Hf$_{3}$S$_{2}$SeTe$_{3}$, neutral selenium-on-tellurium antisite (SeTe) in a sheet, 36-atom cell / r²SCAN / electron affinity (EA): 4.68 eV